Calculated properties

TiRu (Pm-3m) (on the lattice of ZrRu) was studied in PBE+SOC, where its density of states within about 0.2 eV of the Fermi level equals 0.297 states/eV per atom. Within DFT (LDA), LuNi2 Laves phase is found to have a density of states within about 0.2 eV of the Fermi level of 0.577 states/eV per atom. Within DFT-PBEsol, rock-salt scandium monoarsenide (Fm-3m) (-1.2% biaxial strain parallel to (001)) is found to have a density of states within about 0.2 eV of the Fermi level of 0.138 states/eV per atom, a Drude plasma energy (mean over directions) of 3.234 eV, a Drude plasma energy (in the basal plane) of 3.254 eV, a Drude plasma energy (along c) of 3.193 eV, a resistivity times mean free path, ρλ (mean over directions) of 35.51 10⁻¹⁶ Ω m² and a resistivity times mean free path, ρλ (in the basal plane) of 35.10 10⁻¹⁶ Ω m². Within DFT (LDA), theta-tantalum mononitride (P-6m2) is found to have a density of states within about 0.2 eV of the Fermi level of 0.039 states/eV per atom. Within DFT-PBEsol, Al2RhTa (P4/mmm) is found to have a density of states within about 0.2 eV of the Fermi level of 0.521 states/eV per atom, a mean Fermi velocity of 4.971 10⁵ m/s, a shear modulus (Hill average) of 76.36 GPa, a Young's modulus (Hill average) of 201.0 GPa, an elastic constant C11 of 268.3 GPa and an elastic constant C12 of 155.4 GPa. AgCu2Ru (P3m1) was studied in DFT-PBE, where its density of states within about 0.2 eV of the Fermi level equals 0.852 states/eV per atom and its mean Fermi velocity equals 4.082 10⁵ m/s. Within DFT-PBEsol, Ta (Im-3m) is found to have a density of states within about 0.2 eV of the Fermi level of 1.300 states/eV per atom, a mean Fermi velocity of 6.163 10⁵ m/s, a shear modulus (Hill average) of 71.26 GPa, a Young's modulus (Hill average) of 191.9 GPa, an elastic constant C11 of 289.9 GPa and an elastic constant C12 of 167.7 GPa. As measured, Ta (Im-3m) has a shear modulus of 69.2 GPa (bcc), a Young's modulus of 180 GPa (300 K), a C11 of 267 GPa (single crystal, 300 K) and a C12 of 154.5 GPa (bcc, 298 K). As3MoTaW (P3m1) was studied in DFT (r2SCAN), where its density of states within about 0.2 eV of the Fermi level equals 0.510 states/eV per atom, its shear modulus (Hill average) equals 113.1 GPa, its Young's modulus (Hill average) equals 284.6 GPa, its elastic constant C11 equals 280.1 GPa, its elastic constant C12 equals 113.5 GPa and its elastic constant C13 equals 156.6 GPa. Within LDA (VWN), scandium diboride (P6/mmm) (cell parameters taken from YB2) is found to have a density of states within about 0.2 eV of the Fermi level of 0.376 states/eV per atom and a mean Fermi velocity of 5.418 10⁵ m/s. Within DFT-PBEsol, HfWMoC3 (P3m1) is found to have a density of states within about 0.2 eV of the Fermi level of 0.470 states/eV per atom, a shear modulus (Hill average) of 167.4 GPa, a Young's modulus (Hill average) of 429.6 GPa, an elastic constant C11 of 563.1 GPa, an elastic constant C12 of 175.0 GPa and an elastic constant C13 of 248.6 GPa. Within DFT (r2SCAN), rock-salt lanthanum monoantimonide (Fm-3m) (-3% biaxial strain parallel to (001)) (remark: doubtful) is found to have a density of states within about 0.2 eV of the Fermi level of 0.093 states/eV per atom. Within DFT (r2SCAN), rock-salt ScS (Fm-3m) (+0.75% uniaxial strain along [110]) is found to have a density of states within about 0.2 eV of the Fermi level of 0.517 states/eV per atom, a mean Fermi velocity of 7.444 10⁵ m/s, an energy relative to the unstrained cell of 0.409 meV/atom and a uniaxial stress, positive in tension of 0.963 GPa. CsCl-type InRh (Pm-3m) was studied in DFT (LDA), where its density of states within about 0.2 eV of the Fermi level equals 0.616 states/eV per atom and its mean Fermi velocity equals 4.016 10⁵ m/s. PdSr (Cmcm) (cell parameters taken from LaPd) was studied in DFT (LDA), where its density of states within about 0.2 eV of the Fermi level equals 0.213 states/eV per atom and its mean Fermi velocity equals 3.167 10⁵ m/s. RhRu (P3m1) was studied in DFT (LDA), where its density of states within about 0.2 eV of the Fermi level equals 1.008 states/eV per atom and its mean Fermi velocity equals 4.883 10⁵ m/s. B2 LaMg (Pm-3m) (-1% [001] uniaxial strain) was studied in DFT-PBE, where its density of states within about 0.2 eV of the Fermi level equals 0.984 states/eV per atom, its mean Fermi velocity equals 3.682 10⁵ m/s, its energy relative to the unstrained cell equals 0.256 meV/atom and its uniaxial stress, positive in tension equals -0.281 GPa.